Calculated properties

1. NbS₂F₂ (No. 2), (21̄2) slab, terminated by 2 F (out of SF₂) over S (out of Nb₂S₂), SF₂, Nb₂S (out of Nb₂S₂), S (out of SF₂) and SF₂, from the bulk band edges: HSE06 ionization potential (IP) 6.53 eV